Relaxed structures from a DFT study of randomly placed S atoms on Si sites in TiSi2 (Fddd); 2.9 per 100 lattice sites, or 4% of the Si sites

They can include metastable forms, forms that only their symmetry keeps from distorting, and reference structures, such as a clean host or a free molecule. Many lattices were held, and may come from another functional. Learned potentials proposed many of the starting structures, and made any amorphous part.

A periodic cell (6 S, 134 Si and 70 Ti atoms), relaxed in PBEsol with the lattice free:
210
Lattice="-4.7531 -12.2534 4.2457 4.7588 4.0908 12.762 -11.8857 8.1725 4.2527" pbc="T T T"
Si -1.214 -0.779 2.038
Si -1.166 -3.398 2.096
Si -3.571 0.69 2.097
Ti -3.538 -2.037 2.188
Si -4.816 -10.915 4.162
Ti -4.756 -8.183 4.233
Si -2.374 -6.817 4.248
Si -4.751 -5.423 4.244
Ti -7.133 -4.082 4.247
Ti -2.38 -4.009 4.238
S -2.394 -1.301 4.246
Ti -0.02 -0.009 4.161
Si -7.138 1.328 4.234
Si -9.504 2.756 4.249
Si -4.839 -2.806 4.254
Si -7.132 -1.335 4.267
Ti -4.682 -0.029 4.259
Si -2.367 1.358 4.257
Si -4.821 2.737 4.344
Ti -7.126 4.077 4.268
Si -9.475 5.448 4.309
Ti -1.219 -2.018 6.283
Ti -5.941 -10.218 6.362
S -8.327 -8.909 6.373
Si -3.564 -8.806 6.356
Si -10.767 -7.396 6.386
Si -5.87 -7.389 6.359
Ti -8.318 -6.201 6.377
Ti -3.561 -6.105 6.375
Si -10.687 -4.768 6.383
Si -5.953 -4.775 6.377
Si -1.194 -4.782 6.36
Si -8.32 -3.381 6.383
Si -3.588 -3.369 6.388
Ti -10.698 -2.036 6.387
Ti -5.935 -2.03 6.398
Si -13.062 -0.693 6.368
Si -8.326 -0.707 6.386
Si -10.695 0.709 6.376
Si -5.955 0.715 6.359
Si -1.179 0.757 6.373
Ti -8.316 2.044 6.377
Ti -3.548 2.032 6.387
Ti 1.221 2.021 6.358
Ti -13.079 2.051 6.361
Si -10.693 3.384 6.367
Si -5.958 3.393 6.421
Si -1.209 3.381 6.365
Si -8.313 4.777 6.402
Si -3.56 4.793 6.373
Ti -5.942 6.123 6.395
Ti -10.712 6.218 6.366
Si -8.235 7.407 6.383
Si -3.627 -0.684 6.501
Ti -7.161 -8.181 8.42
Si 0.039 -1.35 8.406
Si -4.774 -9.441 8.501
Ti -2.382 -8.198 8.492
Si -9.525 -6.828 8.524
Si -4.744 -6.819 8.502
Si -11.862 -5.415 8.497
Si -7.139 -5.42 8.495
Si -2.374 -5.412 8.502
Ti -9.514 -4.076 8.517
Ti -4.758 -4.082 8.505
Ti 0.001 -4.074 8.494
Si -2.372 -2.785 8.477
Si -11.885 -2.735 8.524
Si -7.14 -2.749 8.515
Si -14.251 -1.278 8.483
Si -9.504 -1.334 8.51
Ti -11.886 0.008 8.504
Ti -7.127 -0.003 8.508
Si -9.511 1.332 8.504
Si -4.768 1.345 8.493
Si 0.041 1.339 8.473
Si -11.887 2.738 8.493
Si -7.141 2.742 8.516
Si -2.366 2.749 8.524
Si 2.315 2.847 8.499
Ti -9.507 4.067 8.504
Ti -4.744 4.084 8.519
Ti 0 4.097 8.493
Si -11.807 5.354 8.482
Si -7.124 5.414 8.534
Si -2.372 5.421 8.504
Si -9.502 6.8 8.475
Ti -14.289 -4.049 8.577
Si -4.773 -1.357 8.564
Ti -2.323 -0.012 8.581
S -8.36 8.911 10.517
Si -3.569 -7.448 10.613
Ti -5.94 -6.121 10.623
Ti -1.185 -6.113 10.624
Si -8.309 -4.79 10.63
Si -3.572 -4.784 10.63
Si -5.948 -3.378 10.634
Si -1.18 -3.435 10.622
S -15.47 -3.328 10.607
Ti -13.129 -2.065 10.628
Ti -8.327 -2.04 10.649
Ti -3.503 -2.005 10.642
Ti 1.135 -2.002 10.609
Si -10.688 -0.695 10.624
S -1.19 -0.739 10.638
Si -13.069 0.728 10.631
Si -8.323 0.715 10.633
Si -3.642 0.765 10.635
Si 1.292 0.768 10.582
Ti -1.169 1.955 10.633
Ti -10.702 2.053 10.629
Ti -5.942 2.052 10.636
Si -8.32 3.386 10.636
Si -3.555 3.387 10.644
Si 1.165 3.391 10.635
Si -10.677 4.785 10.633
Si -5.939 4.784 10.647
Si -1.194 4.789 10.626
Ti -3.554 6.125 10.642
Ti -8.323 6.224 10.627
Si -10.761 7.423 10.565
Si -5.867 7.381 10.632
Si -10.695 -3.37 10.658
Si -5.96 -0.696 10.654
Si -2.381 -6.803 12.736
Si -9.483 -5.42 12.745
Si 0.015 -5.434 12.743
Ti -2.376 -4.068 12.745
Si -14.27 -2.762 12.74
Si -11.868 -1.285 12.736
Ti -0.016 -0.017 12.669
Ti 2.383 4.111 12.739
Si -0.01 5.375 12.741
Ti -9.403 8.228 12.657
Si -4.757 -5.408 12.759
Ti -11.911 -4.077 12.8
Ti -7.132 -4.076 12.769
Si -4.767 -2.753 12.75
Si 0.009 -2.791 12.762
Si -9.525 -2.745 12.799
Si -7.134 -1.341 12.766
Si -2.44 -1.338 12.843
Ti -9.515 0.005 12.762
Ti -4.752 -0.004 12.769
Si -11.884 1.34 12.76
Si -7.132 1.34 12.761
Si -2.4 1.348 12.771
Si 2.393 1.342 12.754
Si 0.001 2.743 12.774
Si -9.508 2.753 12.756
Si -4.751 2.751 12.769
Ti -7.132 4.072 12.766
Ti -2.365 4.087 12.771
Si -9.49 5.418 12.755
Si -4.738 5.417 12.772
Si -7.104 6.765 12.761
Si -2.36 6.829 12.774
Ti -4.786 8.204 12.78
S -7.05 9.493 12.904
Si -1.199 -7.467 14.83
Si -1.165 -4.772 14.847
Ti -8.292 10.223 14.835
Ti -3.561 -6.122 14.875
Si -5.93 -4.789 14.904
Si -8.325 -3.379 14.903
Si -3.572 -3.368 14.888
Si 1.206 -3.358 14.879
Ti -5.945 -2.037 14.894
Ti -1.178 -2.039 14.882
Si -8.297 -0.68 14.871
Si -3.594 -0.688 14.922
Si 1.187 -0.695 14.865
Si -13.084 -0.624 14.868
Si -10.696 0.716 14.895
Si -5.941 0.722 14.89
Si -1.192 0.703 14.855
Ti -8.321 2.055 14.885
Ti -3.552 2.051 14.896
Si -10.689 3.383 14.873
Si -5.935 3.388 14.893
Si -1.18 3.38 14.908
Si -8.314 4.798 14.885
Si -3.56 4.791 14.887
Ti -5.939 6.154 14.887
Ti -1.126 6.169 14.894
Si -8.326 7.424 14.876
Si -3.542 7.456 14.885
Ti -10.805 -2.095 14.963
Si -5.855 8.88 14.976
Si -2.324 -5.397 16.942
Si -7.134 -2.743 17.012
Si -2.358 -2.737 16.988
Si -9.427 -1.27 17.003
Si -4.75 -1.341 17.031
Ti -11.872 -0.085 17.008
Ti -7.125 0.007 17.018
Si -4.752 1.342 17.019
Si -9.502 1.352 17.021
Si -7.122 2.756 17.013
Ti -9.504 4.09 17.005
Ti -4.741 4.094 17.014
Si -7.124 5.427 17.01
Si -9.521 6.837 16.99
Ti -7.132 8.172 16.999
Si -7.128 10.922 16.956
Ti -4.718 -4.102 17.084
Ti -8.322 -2.03 19.15
Ti -10.685 2.07 19.134
Si -10.636 -0.66 19.162
Si -8.312 0.732 19.165

A periodic cell (6 S, 134 Si and 70 Ti atoms), relaxed in PBEsol with the lattice free:
210
Lattice="-11.8849 -4.0848 0.0036 2.3777 -12.264 8.4973 -2.3837 8.178 12.7505" pbc="T T T"
Ti -10.703 -6.131 2.129
Si -10.708 -3.374 2.139
Si -5.937 -3.387 2.101
Si -1.198 -3.37 2.116
Ti -8.322 -2.052 2.115
Ti -3.565 -2.043 2.116
Si -5.935 -0.705 2.094
Si -1.184 -0.703 2.139
Si -8.348 -4.767 2.165
Si -4.768 -5.431 4.233
Ti -7.128 -4.08 4.247
Ti -2.388 -4.09 4.243
Si -4.752 -2.757 4.239
Si -7.104 -1.357 4.201
Si -2.38 -1.338 4.25
Ti -4.757 -0.006 4.246
Ti -9.506 -8.177 4.275
Si -7.15 -6.828 4.267
Si -2.371 -6.834 4.267
Si -9.527 -5.419 4.274
Si -0.034 -5.439 4.296
Ti -11.886 -4.086 4.27
Si -0.006 -2.75 4.254
Si -9.514 -2.741 4.265
Si -11.861 -1.34 4.267
Si -2.378 1.352 4.274
Si -3.578 -8.814 6.345
Si -8.244 -0.698 6.273
Si -8.328 -11.551 6.368
Ti -5.891 -10.253 6.365
Ti -10.695 -10.22 6.384
Si -8.346 -8.862 6.417
Si 1.191 -8.879 6.371
Si -10.705 -7.464 6.388
Si -5.945 -7.471 6.355
Si -1.186 -7.465 6.382
Ti -8.323 -6.136 6.378
Ti -3.572 -6.111 6.367
Si -10.697 -4.786 6.4
Si -5.94 -4.798 6.367
Si -1.201 -4.778 6.391
Si -8.302 -3.387 6.357
Si -3.567 -3.372 6.372
Ti -5.945 -2.034 6.356
Ti -1.191 -2.04 6.379
Si -3.558 -0.697 6.366
Si -5.925 0.706 6.387
Si -1.207 0.691 6.38
Si -10.707 0.756 6.364
Ti -3.561 2.128 6.385
Si -1.099 3.324 6.399
Ti -10.665 -2.023 6.454
Ti -4.718 -12.234 8.421
Si -7.082 2.746 8.431
Ti -4.718 4.097 8.422
Si -9.51 -15.011 8.51
Si -7.149 -13.595 8.511
Si -2.358 -13.613 8.494
Ti -9.514 -12.255 8.509
Ti 0.004 -12.26 8.509
Si -7.127 -10.908 8.486
Si -9.518 -9.515 8.52
Si -4.763 -9.466 8.507
Si 0.01 -9.507 8.487
Ti -7.128 -8.167 8.503
Ti -2.38 -8.191 8.486
Si -9.509 -6.824 8.509
Si -4.762 -6.831 8.481
Si -0.003 -6.839 8.507
Si -11.888 -5.439 8.516
Si -7.135 -5.433 8.496
Si -2.384 -5.436 8.505
Ti -4.75 -4.093 8.5
Ti 0 -4.087 8.512
Ti -9.506 -4.01 8.503
Si -11.968 -2.817 8.527
Si -7.049 -2.814 8.486
Si -2.377 -2.756 8.504
S -9.501 -1.294 8.489
Si -4.743 -1.346 8.475
Ti -11.832 -0.025 8.526
Ti -7.193 -0.02 8.494
Ti -2.386 -0.011 8.511
Si -4.737 1.341 8.5
Si -9.515 1.354 8.486
Si -2.348 2.745 8.545
Si -2.302 -10.919 8.579
Ti -8.355 -2.035 10.534
Si -8.323 -12.961 10.627
Si -5.934 -11.568 10.596
Ti -8.321 -10.226 10.629
Ti -3.567 -10.222 10.618
Ti 1.187 -10.22 10.636
Si -10.691 -8.879 10.637
Si -5.952 -8.89 10.624
Si -1.175 -8.879 10.627
Si -8.327 -7.475 10.629
Si -3.589 -7.485 10.584
Si 1.174 -7.472 10.647
Ti -10.701 -6.142 10.633
Ti -5.947 -6.134 10.621
Ti -1.187 -6.131 10.621
Si -8.323 -4.802 10.613
Si -3.564 -4.798 10.631
Si -10.705 -3.404 10.627
Si -5.929 -3.386 10.637
Si -1.197 -3.385 10.631
Ti -3.571 -2.042 10.623
Si -5.921 -0.693 10.563
Si -1.187 -0.71 10.64
Si -13.061 0.74 10.636
Si -3.58 0.703 10.616
Ti -10.633 2.064 10.638
Ti -5.991 2.075 10.613
S -8.323 3.327 10.622
Si -3.562 3.381 10.626
Si -5.86 4.838 10.594
Ti -3.556 6.134 10.627
Si -1.158 -11.569 10.658
Si -10.686 -0.715 10.669
Si -8.312 0.697 10.668
Ti -1.158 2.068 10.711
Si -7.082 -1.357 12.627
Ti -7.134 -12.253 12.738
Si -4.754 -10.927 12.741
Si -2.387 -9.525 12.72
Ti -4.758 -8.167 12.734
Si -7.134 -6.843 12.748
Si -2.443 -6.827 12.662
Si -9.518 -5.434 12.749
Si -0.003 -5.379 12.739
Si -9.439 -2.839 12.714
Ti -4.775 -0.016 12.733
Si -11.904 1.411 12.741
Si -4.771 2.75 12.737
Ti -7.164 4.067 12.659
Si -9.519 5.443 12.748
Si -9.528 -10.916 12.76
Si -7.137 -9.508 12.751
Ti -9.509 -8.167 12.767
Ti -0.029 -8.155 12.832
Si -4.77 -5.42 12.764
Ti -7.131 -4.091 12.75
Ti -2.388 -4.093 12.767
Ti -11.894 -4.005 12.762
Si -4.743 -2.763 12.766
Si -0.009 -2.738 12.755
Si -2.382 -1.351 12.751
S -11.893 -1.297 12.783
Ti -9.525 -0.025 12.837
Si -7.105 1.3 12.752
Si -2.466 1.276 12.76
Si -9.562 2.763 12.846
Ti -11.884 4.102 12.767
Ti -2.327 4.052 12.758
Si -4.745 5.436 12.754
Si -2.39 6.855 12.76
Si -3.622 -8.931 14.825
Ti -10.68 -1.992 14.805
Si -5.969 3.397 14.848
Ti -10.744 -10.246 14.887
Ti -5.948 -10.235 14.869
Si -8.308 -8.876 14.897
Si -10.706 -7.461 14.88
Si -5.949 -7.464 14.877
S -1.189 -7.432 14.866
Ti -3.516 -6.168 14.868
Ti -8.321 -6.139 14.874
Si -10.716 -4.792 14.866
Si -5.937 -4.803 14.89
Si -1.187 -4.723 14.875
Si -8.334 -3.455 14.855
Si -3.587 -3.387 14.905
Ti -6.012 -2.007 14.855
Ti -1.203 -2.034 14.88
S -8.336 -0.742 14.867
Si -3.568 -0.711 14.865
Si -1.223 0.702 14.891
Si -10.781 0.809 14.904
Si -5.867 0.77 14.871
Ti -8.326 1.962 14.873
Ti -3.573 2.063 14.882
Si -13.158 -0.684 14.983
Si -7.189 -2.802 16.941
Ti -7.177 -0.03 16.92
Si -9.496 -9.501 17.011
Si -9.531 -6.83 16.99
Si -4.732 -6.827 16.978
Si -11.895 -5.416 17.004
Si -7.152 -5.437 16.993
Si -2.369 -5.382 16.999
Ti -9.519 -4.071 16.988
Ti -0.003 -4.097 17.004
Si -11.904 -2.756 16.98
Si -2.391 -2.736 17.013
Si -4.776 -1.294 16.966
Ti -2.392 0.004 17.005
Ti -7.096 -8.191 17.075
Si 0.06 -6.835 17.064
Ti -4.794 -4.065 17.075
Si -9.596 -1.34 17.075
Si -10.699 -8.877 19.138
Si -8.394 -7.417 19.127
Ti -10.709 -6.128 19.127
Ti -5.939 -6.122 19.111
Si -8.401 -4.835 19.123
Si -3.497 -4.839 19.128
Si -1.193 -3.37 19.13
S -5.946 -3.321 19.125
Ti -3.633 -2.069 19.117

A periodic cell (6 S, 134 Si and 70 Ti atoms), relaxed in PBEsol with the lattice free:
210
Lattice="-11.8801 -0.0067 -4.2505 -2.3833 -12.2655 8.5021 -2.373 8.1771 12.756" pbc="T T T"
Ti -10.691 -2.037 -2.123
Si -8.303 -0.721 -2.127
Si -10.648 0.691 -2.06
Si -11.87 -5.435 0.022
Si -11.891 -2.766 -0.013
Si -7.106 -2.753 -0.019
Si -9.497 -1.365 0.01
Si -4.753 -1.376 0.001
Ti -11.889 -0.013 0.001
Ti -7.122 0.068 -0.006
Ti -2.324 0.084 0
Si -9.568 1.282 0.037
Ti -9.475 -4.111 0.084
Si -13.132 -7.476 2.074
Si -13.096 -4.802 2.108
S -8.305 -4.835 2.124
Si -10.782 -3.339 2.14
Si -5.864 -3.319 2.118
Ti -8.32 -2.132 2.126
Ti -13.07 -2.046 2.118
Ti -3.566 -2.046 2.13
Si -10.698 -0.711 2.129
Si -5.943 -0.696 2.127
Si -1.196 -0.75 2.13
Si -13.067 0.708 2.129
Si -8.354 0.661 2.116
Ti -10.701 2.044 2.138
Ti -5.96 2.063 2.052
Si -13.075 3.38 2.121
Ti -10.681 -6.132 2.198
Si -3.569 0.697 2.162
S -11.877 -6.885 4.244
Si -4.764 -5.422 4.229
Ti -7.161 -4.106 4.172
Ti -2.385 -4.094 4.244
Si -7.158 -1.345 4.224
Si -2.373 -1.339 4.241
Si -7.19 1.345 4.164
Si -2.369 1.344 4.243
Si -11.806 -9.527 4.282
Ti -9.563 -8.136 4.252
Si -7.136 -6.892 4.264
Si -9.486 -5.364 4.324
Ti -11.883 -4.185 4.258
Si -9.535 -2.743 4.271
Si -4.752 -2.738 4.27
Si -11.889 -1.347 4.26
Ti -9.508 0.001 4.251
Ti -4.791 0.021 4.318
Si -11.885 1.322 4.262
Si -9.541 2.734 4.306
Si -4.781 2.778 4.251
Ti -11.882 4.075 4.251
Ti -7.126 4.08 4.257
Si -8.245 -8.877 6.3
Si -3.531 -8.888 6.29
Ti -13.035 -6.158 6.299
Si -8.309 -11.561 6.352
Ti -5.913 -10.192 6.429
Si -13.059 -8.926 6.409
Si -10.631 -7.416 6.448
Si -5.934 -7.394 6.373
Ti -8.313 -6.142 6.393
Ti -3.57 -6.142 6.368
Si -10.693 -4.781 6.426
Si -5.952 -4.778 6.354
Si -13.063 -3.389 6.374
Si -8.301 -3.381 6.368
Si -3.567 -3.386 6.376
Ti -10.696 -2.048 6.391
Ti -5.942 -1.955 6.373
Si -8.391 -0.766 6.375
Si -3.489 -0.756 6.382
Si -13.067 -0.716 6.392
Si -10.695 0.705 6.384
S -5.938 0.746 6.383
Ti -13.064 2.037 6.385
Ti -8.255 2.001 6.379
Ti -3.617 2.008 6.373
Si -10.702 3.387 6.395
Si -5.943 3.455 6.38
Si -13.071 4.785 6.381
Si -8.327 4.793 6.373
Ti -10.695 6.121 6.381
Ti -10.664 -10.196 6.465
Ti -7.092 0.023 8.43
Si -7.12 -11.059 8.499
S -2.344 -11.027 8.495
Si -14.287 -9.517 8.49
S -9.512 -9.488 8.519
S -4.795 -9.443 8.49
Ti -11.83 -8.227 8.512
Ti -7.116 -8.238 8.5
Ti -2.383 -8.232 8.5
Si -14.247 -6.847 8.476
Si -9.482 -6.762 8.534
Si -4.749 -6.777 8.5
Si -11.9 -5.432 8.506
Si -7.124 -5.396 8.509
Si -2.452 -5.357 8.497
Ti -14.254 -4.097 8.499
Ti -9.497 -4.076 8.512
Ti -4.758 -4.079 8.498
Si -11.888 -2.762 8.515
Si -7.116 -2.738 8.493
Si -2.371 -2.743 8.503
Si -14.254 -1.351 8.51
Si -9.516 -1.342 8.519
Si -4.73 -1.341 8.522
Ti -11.876 -0.003 8.511
Ti -2.376 0.007 8.513
Si -14.248 1.331 8.519
Si -9.494 1.344 8.494
Si -11.878 2.742 8.515
Si -7.122 2.789 8.511
Si -2.367 2.76 8.491
Ti -14.25 4.064 8.515
Ti -9.507 4.093 8.503
Ti -4.748 4.08 8.497
Si -11.876 5.41 8.513
Si -7.127 5.424 8.493
Si -2.372 5.422 8.501
Si -14.26 6.756 8.501
Si -9.507 6.83 8.501
Si -4.681 1.348 8.587
Ti -3.569 -10.219 10.509
Si -13.09 -7.462 10.611
Si -8.317 -7.424 10.637
Si -3.55 -7.431 10.622
Ti -10.697 -6.151 10.629
Ti -5.936 -6.145 10.625
Si -13.074 -4.799 10.633
Si -8.318 -4.793 10.637
Si -3.581 -4.784 10.64
Si -10.701 -3.387 10.635
Si -5.942 -3.373 10.63
Ti -13.077 -2.051 10.645
Ti -8.316 -2.05 10.623
Ti -3.559 -2.044 10.634
Si -10.694 -0.709 10.632
Si -5.943 -0.705 10.617
Si -13.071 0.702 10.637
Si -8.304 0.702 10.611
Ti -10.689 2.035 10.632
Ti -5.94 2.045 10.635
Si -8.296 3.397 10.597
Si -3.561 3.381 10.627
Si -10.696 4.794 10.645
Si -5.932 4.798 10.619
Ti -8.31 6.134 10.622
Ti -3.563 6.138 10.629
Si -5.935 7.458 10.643
Si -10.774 -8.879 10.726
Si -6.006 -8.885 10.691
Si -3.54 0.691 10.669
Si -13.051 3.381 10.66
Ti -4.751 -8.172 12.744
Si -14.259 -5.433 12.747
Si -7.132 -1.343 12.74
Si -9.432 2.739 12.672
Ti -7.124 4.082 12.744
Si -11.891 -6.849 12.75
Si -7.125 -6.84 12.76
Si -9.517 -5.428 12.754
Si -4.758 -5.427 12.754
Ti -11.894 -4.091 12.763
Ti -7.132 -4.09 12.753
Si -14.274 -2.766 12.777
Si -9.51 -2.751 12.751
Si -4.752 -2.756 12.754
Si -11.876 -1.346 12.755
Ti -14.261 -0.005 12.762
Ti -9.51 0.011 12.752
Ti -4.76 -0.004 12.761
Si -11.894 1.293 12.763
Si -7.122 1.327 12.765
Si -4.747 2.745 12.754
Si -4.752 5.41 12.754
Si -5.939 -7.465 14.879
Ti -8.326 -6.123 14.877
Ti -3.566 -6.138 14.867
Si -15.447 -4.862 14.86
Si -10.704 -4.804 14.879
Si -5.945 -4.793 14.876
Si -13.089 -3.398 14.901
Si -8.331 -3.39 14.866
Si -3.566 -3.379 14.874
Ti -10.706 -2.067 14.886
Ti -5.948 -2.042 14.868
Si -13.063 -0.76 14.864
Si -8.311 -0.707 14.861
Si -3.559 -0.696 14.876
Si -10.703 0.633 14.89
Si -5.946 0.701 14.879
Ti -8.376 2.075 14.88
Ti -3.559 2.052 14.886
Si -5.939 3.378 14.871
Si -3.565 4.792 14.878
Ti -15.483 -2.056 14.96
Si -7.131 -5.427 17.002
Ti -14.325 -4.073 17.016
Ti -9.512 -4.095 17.004
Ti -4.753 -4.094 16.994
Si -11.891 -2.77 17.025
Si -7.159 -2.747 16.973
Si -9.476 -1.362 16.98
Si -4.727 -1.358 16.982
Ti -7.14 -0.002 16.997
Si -4.775 1.343 16.978
Si -5.992 -3.393 19.03
